DFT results

hexagonal La₂O₃ in No. 164, nickel dopant on a lanthanum site, charge -1, spin 1, about C3v symmetry, nucleus: La with 7 O at 2.33 to 2.80 Å, 3.32 Å from the atom with the most spin, mean of 3 alike by DD-PBE0 on HSE06 geometries (remark: hardly checked against measurements for such a metal; the isotropic part lacks core polarization) => isotropic part of the ¹³⁹La hyperfine tensor -1.18 MHz, anisotropic ¹³⁹La hyperfine coupling constant b (A∥ = a + 2b) 0.21 MHz